Cu at the Σ3(112)[1-10] symmetric tilt GB in fcc Rh, substitutional (Rh replaced), solute loading 1.41 atoms per nm² by r²SCAN + Landauer transport (remark: this method missed its lab check on pure metals' clean boundaries; may not be converged) => RA_doped − RA_clean 0.031 fΩ m², ASR (area-specific resistance) 0.399 fΩ m², mean electron reflection probability 48.0 %, Landauer conductance divided by cross-sectional area 1.203 ×10¹⁵ S/m²
H at the Σ3 (112)[1-10] twin (coherent, symmetric tilt) in bcc W, interstitial dopant, areal concentration 1.36×10¹⁸ m⁻² by PBEsol + Landauer transport (remark: the same calculation in r2SCAN missed its lab check on pure metals' clean boundaries; may not be converged) => RA_doped − RA_clean -0.009 fΩ m², ASR (area-specific resistance) 0.955 fΩ m², mean electron reflection probability 46.8 %, Landauer conductance divided by cross-sectional area 0.4900 ×10¹⁵ S/m²
Mo at the Σ3(112)[1-10] symmetric tilt GB in fcc Ir, substitutional (Ir replaced), solute loading 5.52 atoms per nm² by r²SCAN + Landauer transport (remark: this method missed its lab check on pure metals' clean boundaries; the solute hardly binds there; the solute's site lies off the boundary plane; may not be converged) => RA_doped − RA_clean 0.214 fΩ m², ASR (area-specific resistance) 0.789 fΩ m², mean electron reflection probability 61.2 %, Landauer conductance divided by cross-sectional area 0.7757 ×10¹⁵ S/m²
Ag substituting for Ru at the Σ3 (111)[1-10] symmetric tilt grain boundary in CsCl-type RuAl, 1.62 solute atoms per nm² by PBEsol + Landauer transport (remark: the same calculation in r2SCAN missed its lab check on pure metals' clean boundaries; the solute hardly binds there; the solute's site lies off the boundary plane; may not be converged) => RA_doped − RA_clean -0.020 fΩ m², ASR (area-specific resistance) 1.47 fΩ m², mean electron reflection probability 67.1 %, Landauer conductance divided by cross-sectional area 0.4554 ×10¹⁵ S/m²
Ag at the Σ9 (114)[1-10] symmetric tilt grain boundary in fcc Cu, substituting for Cu, 3.69 solute atoms per nm² by LAK + Landauer transport (remark: the same calculation in r2SCAN missed its lab check on pure metals' clean boundaries; a lower structure may exist; may not be converged) => RA_doped − RA_clean 0.017 fΩ m², ASR (area-specific resistance) 0.139 fΩ m², mean electron reflection probability 13.6 %, Landauer conductance divided by cross-sectional area 0.9764 ×10¹⁵ S/m²
substitutional Mo on the Al site of the Σ9(221)[1-10] symmetric tilt grain boundary in CsCl-type NiAl, number of solute atoms per unit GB area = 1.35 nm⁻² by PBEsol + Landauer transport (remark: the same calculation in r2SCAN missed its lab check on pure metals' clean boundaries; a lower structure may exist; may not be converged) => RA_doped − RA_clean 0.12 fΩ m², ASR (area-specific resistance) 1.18 fΩ m², mean electron reflection probability 55.7 %, Landauer conductance divided by cross-sectional area 0.4723 ×10¹⁵ S/m²
MnP-type NiSi (011) twin boundary with Cu in place of Ni, number of solute atoms per unit GB area = 3.01 nm⁻² by LAK + Landauer transport (remark: the same calculation in r2SCAN missed its lab check on pure metals' clean boundaries; may not be converged) => RA_doped − RA_clean -0.12 fΩ m², ASR (area-specific resistance) 1.77 fΩ m², mean electron reflection probability 49.7 %, Landauer conductance divided by cross-sectional area 0.2814 ×10¹⁵ S/m²
θ-CuAl2 (211) twin boundary with Ru replacing Al, number of solute atoms per unit GB area = 2.71 nm⁻² by r²SCAN + Landauer transport (remark: this method missed its lab check on pure metals' clean boundaries; may include another fault beside the boundary; may not be converged) => RA_doped − RA_clean 0.467 fΩ m², ASR (area-specific resistance) 1.38 fΩ m², mean electron reflection probability 56.8 %, Landauer conductance divided by cross-sectional area 0.4110 ×10¹⁵ S/m²
Co substituted for Ti at the (113) twin boundary in TiSi2 (C54 structure), coverage of 1.4 solute atoms per nm², with c the longest axis and a the shortest by r²SCAN + Landauer transport (remark: this method missed its lab check on pure metals' clean boundaries; may not be converged) => RA_doped − RA_clean 0.19 fΩ m², ASR (area-specific resistance) 1.87 fΩ m², mean electron reflection probability 52.8 %, Landauer conductance divided by cross-sectional area 0.2832 ×10¹⁵ S/m²
Si segregated to the Σ11 (332)[1-10] symmetric tilt GB in face-centred cubic Al, substitutional (Al replaced), solute loading 0.89 atoms per nm² by r²SCAN + Landauer transport (remark: this method missed its lab check on pure metals' clean boundaries; may not be converged) => RA_doped − RA_clean -0.004 fΩ m², ASR (area-specific resistance) 0.363 fΩ m², mean electron reflection probability 33.5 %, Landauer conductance divided by cross-sectional area 0.9240 ×10¹⁵ S/m²
manganese substituting for Sc at the Σ11 (113)[1-10] symmetric tilt grain boundary in L1₂ Al3Sc, number of solute atoms per unit GB area = 0.9 nm⁻² by PBEsol + Landauer transport (remark: the same calculation in r2SCAN missed its lab check on pure metals' clean boundaries; what a magnetic solute adds depends strongly on the functional; may not be converged) => RA_doped − RA_clean 0 fΩ m², ASR (area-specific resistance) 1.72 fΩ m², mean electron reflection probability 49.7 %, Landauer conductance divided by cross-sectional area 0.2892 ×10¹⁵ S/m²
scandium at a Σ13 (510)[001] symmetrical tilt grain boundary in body-centered cubic molybdenum, substitutional (Mo replaced), solute loading 3.95 atoms per nm² by r²SCAN + Landauer transport (remark: this method missed its lab check on pure metals' clean boundaries; may not be converged) => RA_doped − RA_clean 0.326 fΩ m², ASR (area-specific resistance) 0.914 fΩ m², mean electron reflection probability 53.0 %, Landauer conductance divided by cross-sectional area 0.5806 ×10¹⁵ S/m²
Mg-doped (11-23)[1-100] symmetric tilt grain boundary in hcp Ru, substitutional (Ru replaced), solute loading 1.21 atoms per nm² by LAK + Landauer transport (remark: the same calculation in r2SCAN missed its lab check on pure metals' clean boundaries; may not be converged) => RA_doped − RA_clean 0.013 fΩ m², ASR (area-specific resistance) 0.670 fΩ m², mean electron reflection probability 54.0 %, Landauer conductance divided by cross-sectional area 0.8052 ×10¹⁵ S/m²